DFT results

rutile titania, W-for-Ti substitution, charge 0, spin 1, about Cs symmetry, nucleus: Ti with 6 O at 1.88 to 2.01 Å, 2.89 Å from the atom with the most spin
functional: PBEsol on HSE06 geometries
remark: not checked against measurements
CQ(⁴⁷Ti): 20.3 MHz